Compound & Symmetry & Functional & Electronic permittivity by r2SCAN \\
\hline
monoclinic AlKTe2 & C2/c & r²SCAN & 4.94 \\
Na2MgSnS4 & I-4 & r²SCAN & 3.96 \\
tetragonal CdAg2I4 & I-42m & r²SCAN & 4.50 \\
LiBaAgS2 & P3m1 & r²SCAN & 5.34 \\
alpha-TiNBr & Pmmn & r²SCAN & 8.00 \\
monoclinic RbI2O5F & Pc & r²SCAN & 3.12 \\
rhombohedral VThN3 & R3c & r²SCAN & 13.89 \\
monoclinic HgS2C2N2 & C2/m & r²SCAN & 3.59 \\
BaPbMo2O8 & I-4 & r²SCAN & 4.08 \\
tetragonal ZrSrLi2F8 & I-4 & r²SCAN & 2.25 \\
trigonal TlRb2IBr2 & P-3m1 & r²SCAN & 3.67 \\
monoclinic In3Si2H2S3 & P2_1/m & r²SCAN & 5.76 \\
monoclinic MoO2F2 & Cc & r²SCAN & 3.02 \\
monoclinic Sn2LuRbO6 & C2/m & r²SCAN & 3.33 \\
cubic Hg3Te2Cl2 & I2_13 & r²SCAN & 6.84 \\
α-SnPbF4 & P4/nmm & r²SCAN & 3.70 \\